Computed values

formula	symmetry	theory	remark	mean atomic volume [Å3/atom]
Mn4ScLuC4	F222, orthorhombic	r2SCAN	-	11
KNaH2	P4/mmm	PBEsol	-	18
TiHf8	P6/mmm	AM05	-	21
Al3PtRu4Ti2	R3m, rhombohedral	r2SCAN	-	14
Lu8O8H3F5	R3m, rhombohedral	r2SCAN	-	12
Fe2CoNi3	Cmmm	MACE-MPA-0 (machine-learned potential)	-	11
FeSr2O3	Immm, orthorhombic	MACE-MPA-0 (machine-learned potential)	-	16
AgScSe2	P2_12_12_1, orthorhombic	LDA	-	21
aluminium sulphide	R-3c, rhombohedral	PBEsol	-	17
Al5Rh6Ti	Cmmm, orthorhombic	PBEsol	-	13
ZrHf2S4Se2	Cm, monoclinic	r²SCAN+D3(BJ)	-	23
Al5Ni2Ti	I4/mmm, tetragonal	MEAM (force field)	doubtful: it relaxed to a cell whose proportions differ from the given one's by over 8%	14